First-principles data

Compound & Space group & Functional & Remark & Alloy formation enthalpy from the P6/mmm parent compounds ScPt2Zn3 and YPt2Zn3 [meV per atom] \\
\hline
YScPt4Zn6 & Immm & WC & doubtful: it includes the strain energy of another functional's geometry & 3.779 \\